First-principles data

- intermetallic Mg2HfPt3 (P-3m1, No. 164): r²SCAN near-Fermi-level density of states (DOS, window half-width ≈ 0.4 eV) 0.444 states/eV per atom
- ZrTi2N3 (P-62c): PBEsol near-Fermi-level density of states (DOS, window half-width ≈ 0.4 eV) 0.647 states/eV per atom, near-EF spin polarization -2.98 %, largest single-site spin moment (m_max) 0.325 μ_B, enthalpy of mixing ΔH_mix from the P-62m end members TiN and ZrN 44.38 meV per atom
- intermetallic NiAu7 (Fm-3m, No. 225), Pt-for-Au substitution (PtAu) (next to 10 Au and 2 Ni), 1 in 28: PBEsol (remark: doubtful) near-Fermi-level density of states (DOS, window half-width ≈ 0.4 eV) 0.521 states/eV per atom
- Sc4P3Te (P63/mmc, No. 194), S-for-P substitution (SP) (site 1 of 2), 1 in 18: MS1 near-Fermi-level density of states (DOS, window half-width ≈ 0.4 eV) 0.290 states/eV per atom
- SrPt3P (strontium platinum phosphide) (C2/m, No. 12), Ba-for-Sr substitution (BaSr), 1 in 6: r²SCAN+rVV10+SOC (remark: doubtful: the cells may differ in a second way, such as a distortion that only some of them made, so their differences needn't come from the stated change) near-Fermi-level density of states (DOS, window half-width ≈ 0.4 eV) 0.341 states/eV per atom
- intermetallic WCr5 (P-1, No. 2): HSE06 near-Fermi-level density of states (DOS, window half-width ≈ 0.4 eV) 0.436 states/eV per atom
- intermetallic Ca3Mg2Au3 (P63/mcm, No. 193): HSE06 near-Fermi-level density of states (DOS, window half-width ≈ 0.4 eV) 0.462 states/eV per atom
- Mn2Co4AlGe (R-3m): r²SCAN+rVV10 near-Fermi-level density of states (DOS, window half-width ≈ 0.4 eV) 0.486 states/eV per atom, near-EF spin polarization 45.01 %, largest single-site spin moment (m_max) 3.050 μ_B
- intermetallic Pt3AgCu2Al2 (Pmmm, No. 47), Cd-for-Cu substitution (CdCu), 1 in 8: HSE06 near-Fermi-level density of states (DOS, window half-width ≈ 0.4 eV) 0.207 states/eV per atom
- VIr8Ni2 (C2/m): HSE06 near-Fermi-level density of states (DOS, window half-width ≈ 0.4 eV) 0.692 states/eV per atom
- YSi2 (yttrium silicide) (P6/mmm, No. 191), Mg-for-Si substitution (MgSi), 1 in 16: WC near-Fermi-level density of states (DOS, window half-width ≈ 0.4 eV) 0.475 states/eV per atom
- BaNbAs (barium niobium arsenide) (P4/nmm, No. 129), neutral As-site vacancy (VAs), 48-atom cell: r²SCAN+SOC near-Fermi-level density of states (DOS, window half-width ≈ 0.4 eV) 0.477 states/eV per atom
- NbW3S6Se2 (Imm2, No. 44), As-for-Se substitution (AsSe), 1 in 4: r²SCAN+D3(BJ)-ATM+SOC near-Fermi-level density of states (DOS, window half-width ≈ 0.4 eV) 0.388 states/eV per atom
- VNi2Zn (P4/mmm), Cd substituting for Zn, 1 in 8: r²SCAN near-Fermi-level density of states (DOS, window half-width ≈ 0.4 eV) 0.694 states/eV per atom
- Y5AuSe4 (yttrium gold selenide) (I4/m, No. 87), La-for-Y substitution (LaY) (next to 2 Au and 4 Se), 1 in 20: r²SCAN+SOC near-Fermi-level density of states (DOS, window half-width ≈ 0.4 eV) 0.442 states/eV per atom
- intermetallic RuIr2NiAl4 (P4mm, No. 99): r²SCAN near-Fermi-level density of states (DOS, window half-width ≈ 0.4 eV) 0.238 states/eV per atom
- intermetallic Pt2Ni2Cu2Al9 (P-3m1, No. 164): r²SCAN+rVV10 near-Fermi-level density of states (DOS, window half-width ≈ 0.4 eV) 0.196 states/eV per atom
- Sc3Cu6Ga5 (C2/m), neutral Ga vacancy (5-fold site), 28-atom cell: r²SCAN near-Fermi-level density of states (DOS, window half-width ≈ 0.4 eV) 0.480 states/eV per atom
- intermetallic Sc5SnBi4 (I4/m, No. 87), Pb-for-Bi substitution (PbBi), 1 in 12: r²SCAN+SOC near-Fermi-level density of states (DOS, window half-width ≈ 0.4 eV) 0.377 states/eV per atom
- intermetallic Ba2Ag (P31m, No. 157), Pd-for-Ag substitution (PdAg) (site 1 of 2), 1 in 9: HSE06 near-Fermi-level density of states (DOS, window half-width ≈ 0.4 eV) 0.931 states/eV per atom
- Y8P3S4 (C2/m, No. 12), neutral P-site vacancy (VP) (site 2 of 2), 30-atom cell: vdW-DF3-opt1 near-Fermi-level density of states (DOS, window half-width ≈ 0.4 eV) 0.431 states/eV per atom
- Cu6HfZr2As6 (copper hafnium zirconium arsenide) (P-31m, No. 162): SG4 near-Fermi-level density of states (DOS, window half-width ≈ 0.4 eV) 0.215 states/eV per atom
- Mo3Pt2Cu3 (P-4m2), neutral Mo-on-Cu antisite (next to 4 Cu, 4 Mo and 4 Pt), 32-atom cell: BLYP near-Fermi-level density of states (DOS, window half-width ≈ 0.4 eV) 0.660 states/eV per atom
- In15GeN12As4 (Fmm2, No. 42): r²SCAN near-Fermi-level density of states (DOS, window half-width ≈ 0.4 eV) 0.077 states/eV per atom
- TaW2MoSe8 (Cm), neutral W vacancy (site 2 of 2), 24-atom cell: rVV10 near-Fermi-level density of states (DOS, window half-width ≈ 0.4 eV) 0.290 states/eV per atom
- Bi2Te3-type In2Te3 (R-3m, No. 166): rev-vdW-DF2 near-Fermi-level density of states (DOS, window half-width ≈ 0.4 eV) 0.378 states/eV per atom
- PdPtSb2 (P-3m1): HISS near-Fermi-level density of states (DOS, window half-width ≈ 0.4 eV) 0.353 states/eV per atom
- MnW3Fe2B4 (manganese tungsten iron boride) (Amm2, No. 38): PBEsol+SOC near-Fermi-level density of states (DOS, window half-width ≈ 0.4 eV) 0.613 states/eV per atom, largest single-site spin moment (m_max) 1.862 μ_B, magnitude of the largest atomic orbital magnetic moment 0.075 μ_B, enthalpy of mixing ΔH_mix from the P4/mbm end members Mn2FeB2 and W2FeB2 6.305 meV per atom
- Ba2Pt3CuGe4 (barium platinum copper germanide) (C222, No. 21), Co-for-Pt substitution (CoPt) (4-fold site), 1 in 9: PBEsol near-Fermi-level density of states (DOS, window half-width ≈ 0.4 eV) 0.545 states/eV per atom
- La3Pt2 (R-3), neutral La vacancy (10-fold site), 30-atom cell: optB88-vdW (remark: doubtful: a label or description may not fit the structure that was computed) near-Fermi-level density of states (DOS, window half-width ≈ 0.4 eV) 0.878 states/eV per atom
- intermetallic Ca2MgZn3 (R-3m, No. 166): HSE12s near-Fermi-level density of states (DOS, window half-width ≈ 0.4 eV) 0.506 states/eV per atom
- Mn5Si3-type Zr5Si3, Pb-for-Si substitution (PbSi), 16.7% Pb: HSE12s+SOC near-Fermi-level density of states (DOS, window half-width ≈ 0.4 eV) 0.421 states/eV per atom